Compound	Space group	Case	Functional	Remark	Result	measured
FeMnSe2	P-4m2	-	LDA+SOC	-	magnetic moment per atom 0.78 μB per atom	-
Al7Co	Fm-3m	-	SOGGA	-	density of states within about 0.2 eV of the Fermi energy 0.530 states/eV per atom	-
CdHg3O4	Pm	+1% biaxial strain in the (010) plane	rVV10	-	V/N 16.3 Å3/atom	-
BaSnZn	P63/mmc	-	PBEsol	doubtful	bulk resistivity at room temperature 67.3 uOhm cm	-
ZrCuAl2	Cmcm	-	PBEsol	-	bulk resistivity at room temperature 88.2 uOhm cm	-
Co3AlNi2	P3m1	-	r2SCAN	-	formation enthalpy -0.06 eV per atom	-
InO4Rb2Tl	P2/m	+2% biaxial strain in the (010) plane	PBEsol	without LO-TO splitting	highest optical phonon frequency at Γ 439 cm-1	-
SnGeSb2S5	R3m	-	HSE06	-	calculated bandgap energy 0.15 eV	-
CaNiO6Ru	P312	-	MACE-MPA-0 (machine-learned potential)	-	incompressibility 38 GPa	-
γ-FeSi2	-	+1.2% biaxial strain in the (001) plane	GW (G0W0 from PBEsol)	-	calculated bandgap energy 0.00 eV	unstrained FeSi2 (β, Cmce): band gap 0.85 eV (direct)
ordered In0.75Al0.25P0.5As0.5	P3m1	-1.5% uniaxial strain along [1-100]	CHGNet 0.3.0 (machine-learned potential)	-	V/N 25.9 Å3/atom	-
AlCo2Ge2	P-3m1	-2% biaxial strain in the (0001) plane	r2SCAN	-	V/N 12.9 Å3/atom	-
Hf2ReS3Te3	P3m1	-	r2SCAN	-	density of states within about 0.2 eV of the Fermi energy 0.384 states/eV per atom	-
Ag2Cl3Na	I4/mmm	-	r2SCAN	-	formation enthalpy -1.13 eV per atom	-
BCHf2	I41/amd	on the lattice of Hf2CN	r2SCAN	-	ρ_ab (phonon-limited, 300 K) 5.289 uOhm cm; phonon contribution to the c-axis resistivity at room temperature 9.825 uOhm cm; dimensionless electron–phonon coupling λ_el-ph 0.265; electron MFP at room temperature 18.07 nm	-
MoS3TaTe	P3m1	+2% biaxial strain in the (0001) plane, other dimensions held	r²SCAN+D3(BJ)	-	minimum optical phonon frequency ω_min at the Γ point (imaginary modes negative) 23.14 cm-1	-